cubic ScAgZnAl (F4̄3m) was studied in RPA@r2SCAN, where its formation energy equals -0.30 eV per atom.